crystal & space group & system & method & result \\
\hline
rhombohedral CaAl2HfO6 & #155 & - & DFT-LDA & directionally averaged hole effective mass (harmonic mean) 0.923 m_e \\
monoclinic ordered Si0.5Ge2.5N4 & #6 & +1.5% [001] uniaxial strain & mBJ & CBM effective mass 0.33 m_e \\